DFT results

- Pt$_9$TiHf$_2$ (P4/mmm, tetragonal), N$_{\mathrm{i}}^{0}$, 24-atom cell: hybrid DFT (HSE06) electronic density of states near the Fermi level (within about 0.4 eV) 0.256 states/eV per atom
- Ti2WMoTe8 (P-6m2): r²SCAN+rVV10 electronic density of states near the Fermi level (within about 0.4 eV) 0.315 states/eV per atom
- Cu$_2$La$_4$O (I4/mmm, tetragonal), Va$_{\mathrm{La}}^{0}$ (next to 1 Cu and 1 O), 35-atom cell: HSE03 electronic density of states near the Fermi level (within about 0.4 eV) 0.739 states/eV per atom
- Ca$_5$Ba$_4$ (I4/mmm, tetragonal): r²SCAN+SOC electronic density of states near the Fermi level (within about 0.4 eV) 1.445 states/eV per atom
- AlGa$_3$Pt$_4$La$_2$ (P$\bar{4}$m2, tetragonal), Pt$_{\mathrm{Ga}}^{0}$ (4-fold site), 30-atom cell: SOGGA electronic density of states near the Fermi level (within about 0.4 eV) 0.646 states/eV per atom
- Ga$_4$PdPt$_3$Y$_2$ (P$\bar{4}$m2, tetragonal), Va$_{\mathrm{Pt}}^{0}$ (4-fold site), 30-atom cell: DFT (LDA) electronic density of states near the Fermi level (within about 0.4 eV) 0.566 states/eV per atom
- IrFeYSi$_2$ (I$\bar{4}$m2, tetragonal): SCAN+rVV10 electronic density of states near the Fermi level (within about 0.4 eV) 0.465 states/eV per atom
- A15 Mo$_3$Ge, Co$_{\mathrm{Mo}}$, 1 in 24: r²SCAN+rVV10 electronic density of states near the Fermi level (within about 0.4 eV) 0.515 states/eV per atom, spin polarization around the Fermi energy -1.10 %, maximum local spin moment 1.736 μB
- Pt$_4$HfSr$_2$Ge$_3$ (C222, orthorhombic), Co$_{\mathrm{Pt}}$ (site 1 of 3), 1 in 12: r²SCAN+rVV10 electronic density of states near the Fermi level (within about 0.4 eV) 0.502 states/eV per atom, spin polarization around the Fermi energy 2.05 %, net spin magnetic moment per cell 1.634 μB, maximum local spin moment 1.524 μB
- Pt2Cu (P-1), neutral Cu vacancy (next to 4 Cu and 8 Pt), 36-atom cell: DFT (PBEsol) electronic density of states near the Fermi level (within about 0.4 eV) 0.907 states/eV per atom
- Ag2CuTiS4 (I-42m): r²SCAN+D3(BJ)-ATM (remark: doubtful: the average over energy may be far from the value at the Fermi level itself, and can even change the other way) electronic density of states near the Fermi level (within about 0.4 eV) 0.535 states/eV per atom
- Pd6AgBi (P4/mmm), neutral Bi vacancy, 32-atom cell: r²SCAN+SOC electronic density of states near the Fermi level (within about 0.4 eV) 0.858 states/eV per atom
- triiron aluminide (Fm$\bar{3}$m, cubic): HSE12s electronic density of states near the Fermi level (within about 0.4 eV) 0.296 states/eV per atom, spin polarization around the Fermi energy -28.31 %, maximum local spin moment 3.381 μB; vs experiment: ordered moment 1.46 μB (D03, for Fe, Fe1 site)
- RuTa$_3$Se$_8$ (Cm, monoclinic), Bi$_{\mathrm{Se}}$ (site 3 of 4), 1 in 16: hybrid DFT (HSE06) (remark: doubtful: the cells may differ in a second way, such as a distortion that only some of them made, so their differences needn't come from the stated change) electronic density of states near the Fermi level (within about 0.4 eV) 0.207 states/eV per atom
- NbZr$_2$HfN$_4$ (P4/mmm, tetragonal), Na$_{\mathrm{Zr}}$, 1 in 8: hybrid DFT (HSE06) electronic density of states near the Fermi level (within about 0.4 eV) 0.265 states/eV per atom
- NiPdPtFe (I$\bar{4}$m2, tetragonal): DFT (PBEsol) electronic density of states near the Fermi level (within about 0.4 eV) 1.054 states/eV per atom, spin polarization around the Fermi energy -31.63 %, maximum local spin moment 3.086 μB